Relaxed structures from a DFT study of these cases:
- Sn in place of one Ti atom in the top plane of the Ti(0001) surface
- Sn in place of one Ti atom 2.2 Å below the Ti(0001) surface
- Sn in place of one Ti atom 4.5 Å below the Ti(0001) surface

They can include metastable forms, forms that only their symmetry keeps from distorting, and reference structures, such as a clean host or a free molecule. Many lattices were held, and may come from another functional. Learned potentials proposed many of the starting structures, and made any amorphous part.

A slab (1 Sn and 41 Ti atoms), relaxed in rev-vdW-DF2 with the first 14 atoms held:
42
Lattice="7.7096 0 0 -3.8548 6.6767 0 0 0 25" pbc="T T F"
Ti 6.058 0.318 5.5
Ti 1.101 1.272 5.5
Ti 3.855 2.225 5.5
Ti -1.101 3.179 5.5
Ti 1.652 4.133 5.5
Ti 4.405 5.087 5.5
Ti -0.551 6.041 5.5
Ti 4.406 0.636 7.805
Ti -0.551 1.59 7.805
Ti 2.203 2.543 7.805
Ti 4.956 3.497 7.805
Ti 0 4.451 7.805
Ti 2.753 5.405 7.805
Ti -2.203 6.359 7.805
Ti 1.104 1.282 10.136
Ti 3.861 2.218 10.136
Ti -1.102 3.179 10.125
Ti -0.561 6.038 10.136
Ti 6.058 0.299 10.154
Ti 1.667 4.144 10.154
Ti 4.388 5.096 10.154
Ti 4.412 0.629 12.419
Ti -0.569 1.582 12.414
Ti 2.203 2.554 12.42
Ti 4.956 3.516 12.413
Ti 0.014 4.441 12.413
Ti -2.215 6.355 12.42
Ti 2.752 5.406 12.546
Ti 1.098 1.281 14.736
Ti 3.862 2.22 14.736
Ti -1.103 3.178 14.738
Ti -0.563 6.034 14.736
Ti 6.072 0.305 14.825
Ti 1.651 4.155 14.824
Ti 4.383 5.078 14.825
Ti 4.398 0.606 16.92
Ti -0.517 1.578 16.921
Ti 2.225 2.553 16.918
Ti 4.926 3.47 16.92
Ti -0.012 4.487 16.921
Ti -2.228 6.374 16.92
Sn 2.75 5.402 17.504

A slab (1 Sn and 41 Ti atoms), relaxed in rev-vdW-DF2 with the first 14 atoms held:
42
Lattice="7.7096 0 0 -3.8548 6.6767 0 0 0 25" pbc="T T F"
Ti 6.058 0.318 5.5
Ti 1.101 1.272 5.5
Ti 3.855 2.225 5.5
Ti -1.101 3.179 5.5
Ti 1.652 4.133 5.5
Ti 4.405 5.087 5.5
Ti -0.551 6.041 5.5
Ti 4.406 0.636 7.805
Ti -0.551 1.59 7.805
Ti 2.203 2.543 7.805
Ti 4.956 3.497 7.805
Ti 0 4.451 7.805
Ti 2.753 5.405 7.805
Ti -2.203 6.359 7.805
Ti 3.838 2.227 10.141
Ti 1.658 4.147 10.141
Ti 4.411 5.074 10.141
Ti 6.079 0.316 10.157
Ti 1.09 1.293 10.157
Ti -1.117 3.161 10.157
Ti -0.553 6.041 10.155
Ti 4.411 0.652 12.389
Ti 2.184 2.591 12.444
Ti 4.921 3.462 12.443
Ti 0.006 4.437 12.39
Ti 2.798 5.396 12.445
Ti -2.224 6.359 12.389
Ti -0.554 1.59 12.47
Sn -0.556 6.043 14.702
Ti 6.074 0.303 14.846
Ti 1.101 1.302 14.846
Ti -1.132 3.171 14.847
Ti 3.83 2.226 14.863
Ti 1.655 4.154 14.865
Ti 4.412 5.074 14.865
Ti 4.387 0.554 17.042
Ti -0.554 1.592 17.006
Ti 2.173 2.574 17.037
Ti 4.939 3.464 17.037
Ti -0.07 4.509 17.043
Ti 2.786 5.416 17.039
Ti -2.126 6.392 17.042

A slab (1 Sn and 41 Ti atoms), relaxed in rev-vdW-DF2 with the first 14 atoms held:
42
Lattice="7.7096 0 0 -3.8548 6.6767 0 0 0 25" pbc="T T F"
Ti 6.058 0.318 5.5
Ti 1.101 1.272 5.5
Ti 3.855 2.225 5.5
Ti -1.101 3.179 5.5
Ti 1.652 4.133 5.5
Ti 4.405 5.087 5.5
Ti -0.551 6.041 5.5
Ti 4.406 0.636 7.805
Ti -0.551 1.59 7.805
Ti 2.203 2.543 7.805
Ti 4.956 3.497 7.805
Ti 0 4.451 7.805
Ti 2.753 5.405 7.805
Ti -2.203 6.359 7.805
Ti 6.059 0.321 10.134
Ti 1.098 1.272 10.134
Ti 3.809 2.231 10.126
Ti -1.101 3.178 10.134
Ti 1.678 4.17 10.126
Ti 4.424 5.046 10.126
Ti -0.551 6.041 10.126
Ti 4.357 0.661 12.445
Ti 0.044 4.481 12.445
Ti -2.201 6.306 12.445
Sn -0.552 1.592 12.513
Ti 2.195 2.58 12.471
Ti 4.929 3.475 12.471
Ti 2.787 5.395 12.471
Ti -0.55 6.041 14.807
Ti 6.045 0.328 14.881
Ti 1.101 1.254 14.88
Ti 3.799 2.231 14.871
Ti -1.084 3.187 14.883
Ti 1.685 4.18 14.872
Ti 4.431 5.035 14.873
Ti 4.383 0.625 17.005
Ti -0.547 1.589 17.027
Ti 2.175 2.56 17.028
Ti 4.958 3.461 17.03
Ti 0.006 4.479 17.006
Ti 2.786 5.422 17.029
Ti -2.179 6.341 17.006
